| compound | space group | system | experimental value | method | remark | result |
|---|---|---|---|---|---|---|
| O4SiV2 | Fd-3m | - | - | DFT (r2SCAN) | - | shear modulus 105 GPa; Young's modulus 270 GPa |
| Mo11O48VW12 | Cmmm | - | - | r2SCAN+U | - | largest atomic moment 1.75 μB; magnetisation 0.65 T; lead of parallel spins over the best other order 2 meV per magnetic atom |
| Pd3Si | Pnma | no spin | Pd3Si (Fe3C type, Pnma): density = 10.12 g/cm³ | DFT (r2SCAN) | - | density 9.94 g/cm³; cohesive energy 4.85 eV/atom; states at Fermi level 0.203 per eV per atom |
| tetragonal AsFeLaO | - | interstitial He (He_i) | - | DFT (r2SCAN) | - | binding energy of one added He atom -1.50 eV; volume that one added He atom takes up 7.4 Å³; change of the cell's net moment with one He atom added 0.00 μB |
| Ni16O48SiSn15 | R3 | - | - | r2SCAN+U | - | largest atomic moment 1.72 μB; magnetisation 0.00 T; lead of parallel spins over the best other order -2 meV per magnetic atom |
| O11Pb9Ti | P1 | spin-paired calculation | - | r2SCAN+rVV10 | - | volume 18 Å³ per atom |
| HgTe3Zn2 | Cc | - | - | DD-RSH-CAM with spin-orbit coupling | - | theoretical band gap 1.5 eV |
| CrHf24Si15 (011) surface | Imm2 | - | - | DFT (r2SCAN) | - | surface energy 2.1 J/m² |
| CoGe5Mn2 | P-4n2 | - | - | DFT (r2SCAN) | the magnetic order is undecided | largest atomic moment 3.16 μB; magnetisation 0.06 T; size of the spin polarisation at Fermi level 62 %; lead of parallel spins over the best other order -92 meV per magnetic atom |
| ErBi15Nb16O64 | P1 | - | - | DFT (r2SCAN) | - | density 7.37 g/cm³; energy above competing phases 13 meV/atom |
| Y6Fe2In | Immm | - | - | r2SCAN+rVV10 | the magnetic order is undecided | net magnetic moment 0.2 μB per atom |
| N2O4 | Im-3 | - | - | hybrid DFT (HSE06) | - | theoretical band gap 4.6 eV |
| Al3Ti4 | P6/mmm | - | - | DFT (r2SCAN) | - | net magnetic moment 0.0 μB per atom |
| Ti12Sn3GeO32 | C2 | (010) surface | - | DFT (r2SCAN) | - | surface energy 1.3 J/m² |
| Al4Ge2Mo3 | C2 | - | - | DFT (r2SCAN) | - | density 6.65 g/cm³; energy above competing phases 45 meV/atom; cohesive energy 4.59 eV/atom; states at Fermi level 0.33 per eV per atom |
| Ag2F7GaZn | Imma | - | - | a fit to the RPA's screening (on r2SCAN's bands) | - | inverse range of the screening 1.44 Å⁻¹ |